Formula	Space group	Method	Result
triclinic LiPbCu15Zn7Sn8S32	P1	r2SCANh	computed band gap 1.10 eV
CdZn3Sn4N8	P-4	DFT-r2SCAN	G-modulus 62 GPa; Young's modulus 164 GPa